First-principles data

Task: estimate the HSE06 result for a (100)-oriented surface of Mg2CdZnO4 (I-42m) (film thickness 4.7 Å).
Answer: ionization potential (IP) 6.66 eV

Q: What does TM give for YSc2Hf3C3N3 (Cm)?
A: The N(E) within ~0.4 eV of EF is 0.128 states/eV per atom.

Q: What does BEEF-vdW give for a neutral Ti antisite on the La site in LaTi2FeO6 (R3) (40-atom cell, chemical potentials of the pure elements) (remark: doubtful: it includes the strain energy of another functional's geometry)?
A: The formation enthalpy is 2.19 eV.

Q: What does HISS give for a (110)-oriented surface of KBaSb (F-43m) (film thickness 8.6 Å)?
A: The calculated bandgap is 1.20 eV.

Q: What does PBEsol give for a (11-20)-oriented surface of KLi2AsBr6 (R-3) (film thickness 13.4 Å)?
A: The ionization potential (IP) is 6.69 eV.

Task: estimate the SOGGA result for a Ru-on-Pt substitution in Cr3Si-type Nb3Pt (Ru doping level: 12.5%).
Answer: N(E) within ~0.4 eV of EF 1.035 states/eV per atom

Q: What does HSE06 give for a N-on-S substitution in Sc5Sb3S (P-31m) (1 out of 6)?
A: The N(E) within ~0.4 eV of EF is 0.538 states/eV per atom.

Task: estimate the r2SCAN result for a Zn-on-Pd substitution in MgPtPd2 (P4/mmm) (1 out of 16).
Answer: N(E) within ~0.4 eV of EF 0.707 states/eV per atom

Task: estimate the PBEsol+D3 result for a (11-20)-oriented surface of HgSbP (P3m1) (film thickness 7.7 Å) (remark: doubtful: it includes the strain energy of another functional's geometry).
Answer: surface energy σ 0.78 J/m^2

Q: What does HSE06 give for a neutral missing Ga atom in MgPd4Zn2Ga (P4/mmm) (32-atom cell, chemical potentials of the pure elements) (remark: doubtful: it includes the strain energy of another functional's geometry)?
A: The formation enthalpy is 1.63 eV.

Task: estimate the MACE-MPA-0 (machine-learned potential) result for AlFe9Si6 (Amm2) (close pair).
Answer: pair interaction energy E_int (negative values indicate attraction) 0.822 eV

Q: What does HSEsol give for a (100)-oriented surface of Li2BaSiTe4 (I-42m) (film thickness 7.5 Å) (remark: doubtful: it includes the strain energy of another functional's geometry)?
A: The surface energy σ is 0.32 J/m^2.

Task: estimate the HSEsol result for a (010)-oriented surface of Sr2PdAuIn4 (Amm2) (film thickness 11.4 Å) (remark: doubtful).
Answer: N(E) within ~0.2 eV of EF 0.434 states/eV per atom

Task: estimate the r2SCAN result for a film with its surfaces parallel to the (110) planes of PtNiAl2 (~8 Å thick) (remark: doubtful).
Answer: N(E) within ~0.2 eV of EF 0.440 states/eV per atom

As measured, GaTe (C2/m) has a formation enthalpy of -78.8 kJ/mol (298 K, calorimetry).
Task: estimate the PBEsol result for NaCl-type gallium(II) telluride.
Answer: E_f -0.22 eV/atom

Q: What does r2SCAN+SOC give for a Ge-on-Si substitution in LaV2Si2C (P4/mmm) (1 out of 8)?
A: The N(E) within ~0.4 eV of EF is 0.615 states/eV per atom.